First-principles data

Fe₆MoTa₂ (I4₁/amd, no. 141); r²SCAN; volumetric mass density 10.97 g/cm³; E_compound − E_competing phases 47 meV/atom; E_coh 5.53 eV per atom; density of states at the Fermi level 0.77 per eV per atom
Ga₅NbRu₆ (Cmmm, no. 65); r²SCAN; volumetric mass density 10.48 g/cm³; E_compound − E_competing phases -21 meV/atom; E_coh 5.30 eV per atom; density of states at the Fermi level 0.66 per eV per atom
As₄Co₃Ga₄MnO₁₂Sr₈ (P4̄2m, no. 111); GGA-PBEsol; volumetric mass density 6.03 g/cm³; E_compound − E_competing phases 7 meV/atom; density of states at the Fermi level 0.17 per eV per atom
MgO₆Ti₃ (R3̄, no. 148); r²SCAN; volumetric mass density 4.23 g/cm³; E_compound − E_competing phases 12 meV/atom; E_coh 6.47 eV per atom